r2SCAN+rVV10 gives Ge_2Si≡Ge• near SiO2 on relaxed Si0.25Ge0.75(001) (0.5 Å into the Si0.25Ge0.75 from interface 2, total charge 0, reaction: Ge• + HF → Ge-F + H) (remark: one path at one site in one model; a route with other bond changes is lower; not checked against measurements) a ΔETS vs. DB⁰ + HF(g) of 1.43 eV.

r²SCAN predicts that Ge dangling-bond defect of the Ge_2O≡Ge type near the interface of GeO2 on Ge(001) (0.9 Å into the Ge from interface 1, total charge 0, reaction: Ge• + HF → Ge-F + H) (remark: one path at one site in one model; a route with other bond changes is lower; an end point may not be fully relaxed; more than one step, with one saddle converged; not checked against measurements) has a ΔETS vs. DB⁰ + HF(g) of 1.39 eV.

HISS predicts that a Ga dangling bond with two Sb and one O back-bond near the Al2O3/Ga-terminated GaSb(001) interface (0.2 Å into the GaSb from interface 1, the upper cation-terminated (001) face of GaSb against Al2O3, total charge 0, reaction: Ga• + HF → Ga-F + H) (remark: one path at one site in one model; the released atom ends up bonded, not free; an end point may not be fully relaxed; more than one step, with one saddle converged; not checked against measurements) has a ΔETS vs. DB⁰ + HF(g) of 0.64 eV.